First-principles data

O dangling bond (backed by one Si) near the interface of SiO2 on Si0.75Ge0.25(001) strained to Si, 5.3 Å into the amorphous SiO2 from interface 1, total charge 0, reaction: O-H + H′2 → O-H′ + HH′ / r2SCAN+rVV10 (remark: one path at one site in one model; the same calculation in HSE06 missed its lab check) / transition-state energy relative to the isolated neutral passivated site and gas-phase H$_{2}$: 2.78 eV